N on O's site next to N on O's site in MgO [Fm-3m] (charge +2, spin 1, about D2h symmetry, nucleus: Mg with 4 O at 1.91 to 2.17 Å and 2 N at 2.01 to 2.03 Å, 2.01 Å from the atom with the most spin, mean of 2 alike) was studied in HSE06 (remark: the isotropic part lacks core polarization), where its ²⁵Mg principal hyperfine coupling constant of smallest magnitude equals 2.39 MHz, its magnesium-25 hyperfine interaction along the principal axis of second-strongest coupling equals 3.56 MHz and its principal value of A(²⁵Mg) with the greatest magnitude equals 4.25 MHz.